Computed values

Within MACE-MPA-0 (machine-learned potential), CoPdNiCs2S4 (C2/m, no. 12) (remark: doubtful: it relaxed to a cell whose proportions differ from the given one's by over 8%) is found to have a shear modulus (Hill average) of 8.47 GPa, a Young's modulus (Hill average) of 21.91 GPa, a highest zone-centre vibration of the computed cell of 344.8 cm⁻¹, an energy of mixing from Cs2Pd2CoS4 and Cs2Ni2CoS4 in the Fmmm structure of -2.498 meV/atom, a Poisson's ratio (Hill average) of 0.293 and a longitudinal speed of sound in a polycrystal of 2.636 km/s. In2GeO (R-3m, no. 166) was studied in MACE-MPA-0 (machine-learned potential), where its shear modulus (Hill average) equals 13.69 GPa, its Young's modulus (Hill average) equals 37.91 GPa, its elastic constant C11 equals 92.87 GPa, its elastic constant C12 equals 54.28 GPa, its elastic constant C13 equals 38.15 GPa and its elastic constant C33 equals 63.77 GPa. Within DFT-PBEsol, In7P4Sb3 (R3m, no. 160) is found to have a shear modulus (Hill average) of 25.20 GPa, a Young's modulus (Hill average) of 65.28 GPa, an elastic constant C11 of 91.32 GPa, an elastic constant C12 of 35.38 GPa, an elastic constant C13 of 31.12 GPa and an elastic constant C33 of 100.5 GPa. Within MACE-MPA-0 (machine-learned potential), LaAcK2Te4 (P2/m, no. 10) is found to have a shear modulus (Hill average) of 14.91 GPa, a Young's modulus (Hill average) of 37.63 GPa, a Poisson's ratio (Hill average) of 0.262, a longitudinal speed of sound in a polycrystal of 3.098 km/s, a transverse speed of sound in a polycrystal of 1.759 km/s and an elastic Debye temperature of 168.7 K.